DFT results

Hg2ZnSTe2 (space group Cm), neutral missing sulfur atom (next to 1 Hg and 3 Zn), 36-atom cell, μi = μi(pure element) by PET-MAD-S 1.6 (machine-learned potential) => energy of formation 1.7 eV
Ta2WV3C6 (space group C2/m), neutral missing vanadium atom (site 1 of 2), 24-atom cell, μi = μi(pure element) by DFT-HSE06 (remark: doubtful: it includes the strain energy of another functional's geometry) => energy of formation 4.6 eV